Simulation summary

## a single Mo adatom on Cu(111) with Au in a quarter of its top layer
r2SCAN+rVV10 results
remark: the added element's arrangement is assumed
distance to the nearest Cu atom (at its lowest site): 2.59 Å
height above the clean surface's outermost atom (at its lowest site): 1.84 Å
Bader charge (at its lowest site): 0.51 e
magnitude of its Hirshfeld spin moment (at its lowest site): 4.21 μB

## a single Mo adatom on one layer of pseudomorphic Cu on Ru(0001)
r2SCAN+rVV10 results
remark: the added element's arrangement is assumed
distance to the nearest Cu atom (at the easiest hop's saddle): 2.41 Å
height above the clean surface's outermost atom (at the easiest hop's saddle): 1.26 Å
Bader charge (at the easiest hop's saddle): 0.44 e
magnitude of its Hirshfeld spin moment (at the easiest hop's saddle): 3.29 μB